Simulation summary

formula & space group & system & method & result \\
\hline
delafossite copper aluminum oxide & R$\bar{3}$m, #166 & Co$_\text{Cu}$, 1 out of 16 & HSE06 & length of lattice vector a 2.855 angstrom; length of lattice vector c 16.95 angstrom; mean distance between the dopant and its 2 nearest neighbours 1.866 angstrom; relative change in volume per atom 0.137 % \\
Ni$_2$AuSn$_4$ & R$\bar{3}$m, #166 & Mo$_\text{Au}$, 1 out of 4 & r2SCAN & length of lattice vector a 4.235 angstrom; length of lattice vector c 26.60 angstrom; mean distance between the dopant and its 8 nearest neighbours 2.748 angstrom; relative change in volume per atom -0.124 % \\
Pd5Al6 & C2/m & Si substituting for Al (12-fold site), 1 in 30 & r2SCAN & length of lattice vector a 7.434 angstrom; b 12.64 angstrom; length of lattice vector c 4.255 angstrom; mean distance between the dopant and its 12 nearest neighbours 2.795 angstrom; relative change in volume per atom -0.176 % \\
CaPt$_3$B & P$\bar{6}$m2, #187 & N$_\text{B}$, 1 out of 6 & r2SCAN & length of lattice vector a 5.446 angstrom; length of lattice vector c 3.034 angstrom; mean distance between the dopant and its 6 nearest neighbours 2.237 angstrom; relative change in volume per atom 0.652 % \\
Au$_7$Cu$_2$ & P$\bar{3}$1m, #162 & Pt$_\text{Au}$ (next to 6 Au and 6 Cu), 1 out of 21 & r2SCAN & length of lattice vector a 4.960 angstrom; length of lattice vector c 6.882 angstrom; mean distance between the dopant and its 12 nearest neighbours 2.779 angstrom; relative change in volume per atom -0.589 % \\
Heusler MnCo2Si & Fm-3m & Ta substituting for Co, 1 in 16 & PBEsol & length of lattice vector a 5.601 angstrom; mean distance between the dopant and its 8 nearest neighbours 2.506 angstrom; relative change in volume per atom 2.199 % \\
K2Bi8Se13 & P-1 & As substituting for Se (site 4 of 7), 1 in 26 & r2SCAN & length of lattice vector a 4.185 angstrom; b 12.22 angstrom; length of lattice vector c 13.89 angstrom; mean distance between the dopant and its 3 nearest neighbours 2.841 angstrom; relative change in volume per atom -0.717 % \\
Ca2Pt3Sn & R-3m & Fe substituting for Pt, 1 in 12 & PBEsol & length of lattice vector a 5.586 angstrom; length of lattice vector c 12.97 angstrom; mean distance between the dopant and its 12 nearest neighbours 2.956 angstrom; relative change in volume per atom -0.579 % \\
PtCuAl & P$\bar{3}$m1, #164 & - & r2SCAN & length of lattice vector a 4.253 angstrom; length of lattice vector c 5.218 angstrom \\
Y$_3$As$_2$Bi & P$\bar{3}$m1, #164 & - & r2SCAN & length of lattice vector a 4.209 angstrom; length of lattice vector c 10.48 angstrom; density 6.459 g/cm^3; ⟨d$_{NN}$⟩ 2.958 angstrom; minimum interatomic distance 2.920 angstrom \\
MgRh$_2$Si & Fm$\bar{3}$m, #225 & - & r2SCAN & length of lattice vector a 5.951 angstrom; density 8.138 g/cm^3; ⟨d$_{NN}$⟩ 2.577 angstrom; mean Si–neighbor distance (8 nearest neighbors) 2.577 angstrom \\
KNa$_2$Au$_3$As$_2$ & R$\bar{3}$m, #166 & Sr$_\text{Na}$, 1 out of 8 & r2SCAN & length of lattice vector a 5.842 angstrom; length of lattice vector c 19.64 angstrom; mean distance between the dopant and its 14 nearest neighbours 3.448 angstrom; relative change in volume per atom 0.656 % \\